compound; space group; theory; result
hexagonal Ag1 Ni1; P6_3/mmc; DFT (LDA); "⟨vF⟩ 3.016 10⁵ m/s; maximum spin magnetic moment on a single atom 0.104 μ_B"
hexagonal In1 N1; P-6m2; rev-vdW-DF2; "⟨vF⟩ 4.016 10⁵ m/s; energy difference ΔE with respect to the wurtzite phase 538.3 meV per atom"